{"compound": "MgTiIrRh", "space_group": "F-43m, No. 216", "method": "HSE", "calculated band gap [eV]": 0.00}
{"compound": "W₂MoRu", "space_group": "Fm-3m, No. 225", "system": "in the unit cell of Nb₂MoRu", "method": "GGA-PBEsol", "density of states within about 0.2 eV of the Fermi level [states/eV per atom]": 1.191, "mean Fermi velocity [10⁵ m/s]": 3.608}
{"compound": "YNbSe₄", "space_group": "C2/c, No. 15", "method": "GGA-PBEsol", "bulk modulus [GPa]": 68}
{"compound": "RbCaH₂F", "space_group": "P4/mmm, No. 123", "system": "uniaxial strain ∥ [100]: +1.6%, transverse dimensions constant", "method": "N12", "lowest optical phonon at the zone centre (negative if imaginary) [cm⁻¹]": 59.46, "mean electronic relative permittivity": 2.737, "long-wavelength refractive index (mean over directions)": 1.654}
{"compound": "YTlSe₂", "space_group": "P6₃/mmc, No. 194", "method": "DD-PBE0", "calculated band gap [eV]": 1.91}
{"compound": "CdCu2GeTeSe3", "space_group": "Cm", "method": "PET-OMat-S+D3(BJ) (machine-learned potential)", "volume [Å³ per atom]": 24.1}
{"compound": "CdHg₄Se₂STe₂", "space_group": "Cm, No. 8", "method": "r²SCAN", "highest zone-centre vibration of the computed cell [cm⁻¹]": 241.3, "energy of mixing from CdHg4Se3Te2 and CdHg4S3Te2 in the Cm structure [meV/atom]": 2.467}
{"compound": "CuC₄N₃", "space_group": "Ima2, No. 46", "method": "rVV10", "bulk modulus [GPa]": 37}
{"compound": "MgZn₂Cl₆", "space_group": "C2/m, No. 12", "system": "in the unit cell of MgCd₂Cl₆", "method": "rVV10", "lowest optical phonon at the zone centre (negative if imaginary) [cm⁻¹]": 45.61}
{"compound": "Mg₃CdZn₄S₈", "space_group": "P3m1, No. 156", "method": "GGA-PBEsol", "mean electron mass [electron masses]": 0.19}
{"compound": "Ti₃Zn₂NiInAl₂", "space_group": "Amm2, No. 38", "method": "GGA-PBEsol", "energy of formation [eV per atom]": -0.34}
{"compound": "In2AsP", "space_group": "Cm", "method": "HSE", "energy of mixing from InP and InAs in the P63mc structure [meV/atom]": 6.190}
{"compound": "Cu₂InGaSe₃S", "space_group": "P1, No. 1", "method": "GGA-PBEsol", "lowest optical phonon at the zone centre (negative if imaginary) [cm⁻¹]": 61.18}
{"compound": "Sc₃NiAl₄", "space_group": "Im-3m, No. 229", "method": "vdW-DF-C09", "remark": "doubtful: it includes the strain energy of another functional's geometry", "energy of mixing from ScAl and NiAl in the Pm-3m structure [meV/atom]": 174.1}
{"compound": "YCu4Ga2", "space_group": "I4/mmm", "method": "HSE03", "density of states within about 0.2 eV of the Fermi level [states/eV per atom]": 0.261}
{"compound": "Ti₂Os", "space_group": "P-3m1, No. 164", "method": "r²SCAN", "energy of formation [eV per atom]": -0.57}
{"compound": "MgZnIn₄O₈", "space_group": "R3m, No. 160", "method": "r²SCAN", "lowest optical phonon at the zone centre (negative if imaginary) [cm⁻¹]": 93.96, "mean lattice thermal conductivity at 300 K [W/(m K)]": 15.03, "lattice thermal conductivity across the c axis at 300 K [W/(m K)]": 15.77, "lattice thermal conductivity along the c axis at 300 K [W/(m K)]": 13.57, "mean lattice thermal conductivity at 300 K with a single isotope of each element [W/(m K)]": 15.11}
{"compound": "MoP", "space_group": "P63/mmc", "method": "RPA@r2SCAN", "energy relative to the WC type structure [meV/atom]": 44.75}
{"compound": "AgCoSe2", "space_group": "C2/m", "method": "r2SCAN+rVV10", "volume [Å³ per atom]": 19.7}
{"compound": "PdIn2", "space_group": "Fm-3m", "method": "HSE", "lowest optical phonon at the zone centre (negative if imaginary) [cm⁻¹]": 127.0}
{"compound": "Sn₄SSe₂Te", "space_group": "C2/m, No. 12", "method": "r²SCAN", "volume [Å³ per atom]": 27.7}
{"compound": "Al₆Ge₅", "space_group": "R-3c, No. 167", "method": "MACE-MPA-0 (machine-learned potential)", "lowest optical phonon at the zone centre (negative if imaginary) [cm⁻¹]": 39.47}
{"compound": "Al7P5Sb2", "space_group": "R3m", "method": "PET-MAD-S 1.6 (machine-learned potential)", "volume [Å³ per atom]": 22.8}
{"compound": "Y2Si2O7", "space_group": "P21/m", "method": "GGA-PBEsol", "static permittivity": 9.9}
{"compound": "AuCd-type MoIr", "system": "uniaxial strain ∥ [001]: -3%", "method": "r²SCAN", "longest distance from Ir to its first shell of neighbours [Å]": 2.775, "mean transverse strain [%]": 0.752}
{"compound": "SrAuSi", "space_group": "P-6m2, No. 187", "method": "optPBE-vdW", "remark": "without LO-TO splitting", "top optical phonon [cm⁻¹]": 263}
{"compound": "CdZnSeTe", "space_group": "P3m1, No. 156", "method": "LAK", "remark": "doubtful: it includes the strain energy of another functional's geometry", "energy of formation [eV per atom]": -0.67}
{"compound": "Nb₅In", "space_group": "P-62m, No. 189", "method": "optB86b-vdW", "volume [Å³ per atom]": 18.6}
{"compound": "NaMgRhH₆", "space_group": "F-43m, No. 216", "method": "r2SCAN+SOC", "energy of formation [eV per atom]": -0.38}
{"compound": "ZrTiTe₄", "space_group": "P2/m, No. 10", "system": "1.5 GPa", "method": "r2SCAN+D3(BJ)", "density of states within about 0.2 eV of the Fermi level [states/eV per atom]": 0.325}
{"compound": "CdZnTe₂", "space_group": "Cm, No. 8", "method": "GGA-PBEsol", "highest zone-centre vibration of the computed cell [cm⁻¹]": 179.4}
{"compound": "AuInSe₂", "space_group": "R-3m, No. 166", "method": "rSCAN", "remark": "doubtful: it includes the strain energy of another functional's geometry", "energy of formation [eV per atom]": -0.41}